Calculated properties

compound; space group; system; theory; remark; result
NaCu4Sb2; R-3m; r2SCAN structure; r²SCAN+SOC; -; "areal ballistic conductance for transport normal to the (0001) plane 0.0458 ×10¹⁵ S/m²; areal ballistic conductance for transport normal to the (101̄0) plane 0.462 ×10¹⁵ S/m²; areal ballistic conductance for transport normal to the (112̄0) plane 0.438 ×10¹⁵ S/m²; areal ballistic conductance for transport normal to the (101̄1) plane 0.457 ×10¹⁵ S/m²"
YPd2Ga; Pnma; r2SCAN structure, axes c < b < a; r²SCAN+SOC; -; "areal ballistic conductance for transport normal to the (001) plane 0.357 ×10¹⁵ S/m²; areal ballistic conductance for transport normal to the (100) plane 0.364 ×10¹⁵ S/m²; areal ballistic conductance for transport normal to the (010) plane 0.560 ×10¹⁵ S/m²; areal ballistic conductance for transport normal to the (110) plane 0.493 ×10¹⁵ S/m²; areal ballistic conductance for transport normal to the (101) plane 0.365 ×10¹⁵ S/m²; areal ballistic conductance for transport normal to the (011) plane 0.461 ×10¹⁵ S/m²"
Pd-Be compound Pd₂Be; I4/mmm, no. 139; at the r2SCAN equilibrium geometry; DFT (r2SCAN); -; "areal ballistic conductance for transport normal to the (001) plane 0.756 ×10¹⁵ S/m²; areal ballistic conductance for transport normal to the (100) plane 0.853 ×10¹⁵ S/m²; areal ballistic conductance for transport normal to the (110) plane 0.849 ×10¹⁵ S/m²; areal ballistic conductance for transport normal to the (101) plane 0.830 ×10¹⁵ S/m²; areal ballistic conductance for transport normal to the (111) plane 0.852 ×10¹⁵ S/m²"
lithium palladium boride Li₂Pd₃B; P4₃32, no. 212; at the r2SCAN equilibrium geometry; DFT (r2SCAN); -; "areal ballistic conductance for transport normal to the (001) plane 0.327 ×10¹⁵ S/m²; areal ballistic conductance for transport normal to the (110) plane 0.324 ×10¹⁵ S/m²; areal ballistic conductance for transport normal to the (111) plane 0.325 ×10¹⁵ S/m²"
CrB-type strontium monosilicide; -; r²SCAN geometry, c < a < b setting; hybrid DFT (HSE06); -; areal ballistic conductance for transport normal to the (111) plane 0.180 ×10¹⁵ S/m²
yttrium cobalt carbide YCoC₂; Amm2, no. 38; r2SCAN-relaxed structure, a < b < c; DFT (r2SCAN); -; areal ballistic conductance for transport normal to the (111) plane 0.282 ×10¹⁵ S/m²
Au-Al compound AuAl; P2₁/m, no. 11; -; LAK; not checked against measurements; "areal ballistic conductance for transport normal to the (111) plane 0.539 ×10¹⁵ S/m²; ballistic conductance per area, mean over all planes 0.550 ×10¹⁵ S/m²"
rhodium silicide Rh₅Si₃; Pbam, no. 55; r²SCAN geometry, c < a < b setting; r²SCAN+SOC; -; areal ballistic conductance for transport normal to the (111) plane 0.399 ×10¹⁵ S/m²